We ran PBEsol on a Sn_Pd center (site 2 of 2) in D022 InPd3 (1-in-24 replacement) and found that its average DOS within approximately ±0.4 eV of the Fermi level is 0.472 states/eV per atom.
When a K_Ba center in BaCa3Ir intermetallic (No. 166) (1-in-7 replacement) is calculated with PBEsol, the average DOS within approximately ±0.4 eV of the Fermi level is 0.759 states/eV per atom.